1. Mn<sub>2</sub>ReCSn (space group P4/mmm), +0.5% biaxial strain in the (001) plane: PBEsol strain perpendicular to the (001) plane -0.192 %
2. AlGaB<sub>2</sub>N<sub>4</sub> (space group Pm): PET-OMat-S (machine-learned potential) wavenumber of the lowest-lying optical phonon at the Brillouin zone centre (negative if imaginary) 188.1 cm⁻¹
3. Al<sub>2</sub>LuLaO<sub>6</sub> (space group R32), +2.4% biaxial strain in the (0001) plane: HSE06@PBE (remark: doubtful: the result may have an error that comes from the set-up or the analysis) calculated VBM–CBM gap 6.7 eV
4. PbF2, sheet: PBE E<sub>vac</sub> − E<sub>CBM</sub> 3.5 eV